Relaxed structures from a DFT study of the gas-phase ligand exchange Cu(iPr-amd) + SiCl4 → CuCl + SiCl3N(C(CH3)(NCH(CH3)2))(CH(CH3)2); iPr-amd: N,N'-diisopropylacetamidinate

They can include metastable forms and fragments. Learned potentials proposed many of the starting structures.

The products' complex (8 C, 4 Cl, 1 Cu, 17 H, 2 N and 1 Si atoms, singlet), relaxed in ωB97X-D3(BJ):
33
pbc="F F F"
Cu 1.906 0.218 0.716
C -1.909 -0.977 -0.582
H -1.661 -1.678 -1.39
H -2.476 -1.518 0.194
H -2.562 -0.187 -0.974
C -0.69 -0.364 0.052
N 0.433 -0.936 0.237
C 0.671 -2.344 -0.114
H -0.292 -2.872 -0.206
C 1.412 -2.39 -1.449
H 0.812 -1.941 -2.255
H 1.644 -3.43 -1.724
H 2.358 -1.83 -1.375
C 1.471 -2.983 1.017
H 0.933 -2.902 1.973
H 1.653 -4.047 0.805
H 2.445 -2.478 1.128
N -0.812 0.964 0.536
C -0.936 2.062 -0.469
H -2.009 2.225 -0.682
C -0.333 3.348 0.091
H -0.431 4.15 -0.656
H 0.735 3.202 0.316
H -0.843 3.692 1.002
C -0.213 1.683 -1.762
H -0.305 2.51 -2.482
H 0.857 1.514 -1.566
H -0.63 0.784 -2.24
Cl -2.727 2.322 2.512
Si -1.059 1.193 2.211
Cl -1.404 -0.633 3.046
Cl 0.473 2.046 3.201
Cl 3.489 1.593 0.892

The reactants' complex (8 C, 4 Cl, 1 Cu, 17 H, 2 N and 1 Si atoms, singlet), relaxed in ωB97X-D3(BJ):
33
pbc="F F F"
Cu 1.467 0.225 0.715
C -1.409 -0.519 -1.888
H -1.231 0.011 -2.836
H -1.539 -1.585 -2.108
H -2.351 -0.134 -1.468
C -0.267 -0.27 -0.927
N 0.491 -1.222 -0.405
C 0.286 -2.643 -0.599
H -0.025 -2.859 -1.64
C 1.618 -3.356 -0.367
H 2.385 -2.974 -1.059
H 1.525 -4.445 -0.508
H 1.968 -3.168 0.662
C -0.794 -3.181 0.348
H -1.761 -2.688 0.164
H -0.934 -4.269 0.232
H -0.506 -2.976 1.392
N 0.071 0.955 -0.529
C -0.632 2.159 -0.92
H -1.176 1.998 -1.87
C -1.658 2.561 0.146
H -2.2 3.48 -0.135
H -1.15 2.739 1.107
H -2.396 1.758 0.303
C 0.383 3.277 -1.16
H -0.112 4.22 -1.442
H 0.97 3.453 -0.244
H 1.085 2.994 -1.959
Cl -0.202 0.323 3.232
Si 1.542 1.308 3.383
Cl 2.113 1.353 5.318
Cl 1.423 3.187 2.687
Cl 3.014 0.288 2.375
